Simulation summary

With HSE06, we obtain for a Si substitutional on Te (SiTe) in ZnTe [F-43m, no. 216] (charge state -2) (remark: its small supercell probably lowers the symmetry) a Si self-force constant along the softest principal axis of 11.3 eV/Å², an on-site IFC of Si (intermediate axis) of 11.5 eV/Å² and an on-site force constant of Si along the stiffest direction of 11.5 eV/Å².